First-principles data

With DFT-r2SCAN, we obtain for CoIn<sub>3</sub> [P4<sub>2</sub>/mnm] (300 K) (remark: metallic, and in good metals electrons carry most of the heat; the lattice part leaves out scattering by electrons, so may be too high) an electronic thermal conductivity from the Wiedemann–Franz law at 300 K of 17 W/(m·K), a lattice heat conductivity of 1.8 W/(m·K), a phonon thermal conductivity of the isotopically pure crystal of 1.8 W/(m·K), a lattice thermal conductivity κ<sub>L</sub> for 100 nm grains of 1.3 W/(m·K), a lattice thermal diffusivity of 0.94 mm²/s, a constant-volume heat capacity of 1.95 MJ/(m³ K) and an anharmonic phonon line width in % of frequency (heat-capacity-weighted average) of 2.6.
Calculations on AlTiN<sub>2</sub> [P4/mmm] (300 K) with DFT-r2SCAN (remark: metallic, and in good metals electrons carry most of the heat; the lattice part leaves out scattering by electrons, so may be too high) yield an electronic thermal conductivity from the Wiedemann–Franz law at 300 K of 55 W/(m·K), a phononic part of the thermal conductivity for heat flow along the crystallographic a axis of 27 W/(m·K), a lattice contribution to the b-axis thermal conductivity of 27 W/(m·K) and a c-axis phonon thermal conductivity k<sub>ph</sub> of 23 W/(m·K).
Experiment gives W2C (hexagonal) a thermal conductivity of 29.31 W/(m K). Calculations on orthorhombic ditungsten carbide (300 K) with DFT-r2SCAN (remark: metallic, and in good metals electrons carry most of the heat; the lattice part leaves out scattering by electrons, so may be too high) yield an electronic thermal conductivity from the Wiedemann–Franz law at 300 K of 22 W/(m·K), a lattice heat conductivity of 18 W/(m·K), a phonon thermal conductivity of the isotopically pure crystal of 20 W/(m·K), a lattice thermal conductivity κ<sub>L</sub> for 100 nm grains of 11 W/(m·K), a lattice thermal diffusivity of 6.8 mm²/s, a constant-volume heat capacity of 2.63 MJ/(m³ K) and an anharmonic phonon line width in % of frequency (heat-capacity-weighted average) of 0.20.
In experiments on Ta (bcc (α), Im-3m), the thermal conductivity is 54 W/(m K). Calculations on β-tantalum [P4<sub>2</sub>/mnm] (300 K) with DFT-r2SCAN (remark: metallic, and in good metals electrons carry most of the heat; the lattice part leaves out scattering by electrons, so may be too high) yield an electronic thermal conductivity from the Wiedemann–Franz law at 300 K of 3.7 W/(m·K), a phononic part of the thermal conductivity for heat flow along the crystallographic a axis of 6.6 W/(m·K), a lattice contribution to the b-axis thermal conductivity of 6.6 W/(m·K) and a c-axis phonon thermal conductivity k<sub>ph</sub> of 12 W/(m·K).